Ge at the Σ19 symmetric tilt grain boundary of bcc Mo with boundary plane (116) and tilt axis [1-10], one solute atom per 0.61 nm² by DFT-PBEsol (remark: only its sign in r2SCAN was checked against measurements) => effect of solute on work of separation, per solute atom, Rice-Wang (positive = cohesion-enhancing, negative = embrittling), ground-state solute site on either fracture surface -0.83 eV
substitutional C on Si sites at the WSi2(110)/TiN(111) interface (tetragonal WSi2, N-terminated TiN), one solute atom per 0.71 nm², matched at 4:9 surface cells, rotated by 0.2°, TiN strained by 1.2% and 0.4% by DFT-r2SCAN (remark: this method missed its lab check; an idealized interface, with no sites tried inside the TiN; the fracture surfaces are metastable) => Δ(2γ_int) per solute atom in the Rice-Wang model, solute on the WSi2 fracture surface (negative = embrittling) -0.21 eV, change in work of separation per unit area, solute on the WSi2 fracture surface -0.05 J/m^2
Cu substituting for Si at the coincidence interface of tetragonal MoSi2(110) with Si-terminated 3C-SiC(111), one solute atom per 0.71 nm², matched at 4:9 surface cells, rotated by 0.1°, SiC strained by -2% and -2.3% by RPBE (remark: the same calculation in r2SCAN missed its lab check; an idealized interface, with no sites tried inside the SiC) => Δ(2γ_int) per solute atom in the Rice-Wang model, solute on the MoSi2 fracture surface (negative = embrittling) -0.69 eV
Na at the coincidence interface of Cu(111) with β-Si3N4(0001), one solute atom per 0.50 nm², matched at 9:1 surface cells, rotated by 0°, Si3N4 strained by -0.3% and -0.3% by DFT-PBEsol (remark: the same calculation in r2SCAN missed its lab check; an idealized interface, with no sites tried inside the Si3N4; the conductor would break within itself first; the fracture surfaces are metastable; includes a transfer of charge that parted faces wouldn't have) => Δ(2γ_int) per solute atom in the Rice-Wang model, solute on the Si3N4 fracture surface (negative = embrittling) -2.23 eV
W substituting for Al at the Σ5 (210)[001] symmetric tilt grain boundary in CsCl-type NiAl, one solute atom per 0.73 nm² by RPBE (remark: not checked against measurements) => effect of solute on work of separation, per solute atom, Rice-Wang (positive = cohesion-enhancing, negative = embrittling), ground-state solute site on either fracture surface 0.42 eV
fcc Cu Σ9 (114)[1-10] symmetrical tilt grain boundary with Ni impurity, one solute atom per 1.08 nm² by DFT-r2SCAN (remark: only its sign was checked against measurements) => effect of solute on work of separation, per solute atom, Rice-Wang (positive = cohesion-enhancing, negative = embrittling), ground-state solute site on either fracture surface 0.06 eV, ΔW_sep per unit area with the solute on its preferred fracture surface, at the most stable site 0.01 J/m^2
ruthenium solute at the Σ9 (114)[1-10] coincidence-site-lattice symmetric tilt boundary in bcc tungsten, one solute atom per 0.85 nm² by DFT-r2SCAN (remark: only its sign was checked against measurements) => effect of solute on work of separation, per solute atom, Rice-Wang (positive = cohesion-enhancing, negative = embrittling), ground-state solute site on either fracture surface -0.22 eV, ΔW_sep per unit area with the solute on its preferred fracture surface, at the most stable site -0.04 J/m^2
Ag at the Σ9 (221)[1-10] symmetric tilt grain boundary in fcc Rh, one solute atom per 0.87 nm² by DFT-PBEsol (remark: only its sign in r2SCAN was checked against measurements) => Rice-Wang change in cleavage work per impurity atom (negative when embrittling), impurity left in place on cleavage -0.65 eV
Si replacing Ni at the coincidence heterointerface of NiAl(110) and the Ta-terminated (0001) face of WC-prototype TaN, one solute atom per 1.51 nm², matched at 13:20 surface cells, rotated by 16.1°, TaN strained by 1.5% and -0.6% by RPBE (remark: the same calculation in r2SCAN missed its lab check; an idealized interface, with no sites tried inside the TaN; the conductor would break within itself first) => Δ(2γ_int) per solute atom in the Rice-Wang model, solute on the TaN fracture surface (negative = embrittling) -0.37 eV